Computed values

We ran DD-RSH-CAM with spin-orbit coupling on Cs2TeO3 (space group P31m) and found that its calculated E_g^dir − E_g (DD-RSH-CAM) is 0.53 eV.
When PtNi5Ti2 (space group Cmcm, no. 63) is calculated with r²SCAN, the cell volume per atom is 12.1 Å³ per atom.